PBEsol run on KCuTe in P63/mmc, Cd-on-Cu substitution, substitution level 1/8 (remark: doubtful: the moment doesn't fit the electron count, so bands are partly filled on this k-mesh) finished: net μ_spin per cell = 0.538 μB, largest local spin magnetic moment μ_spin = 0.066 μB